compound  symmetry  functional  surface energy [J/m²]
orthorhombic Nb3N (101)  Pnma, #62  r²SCAN  2.51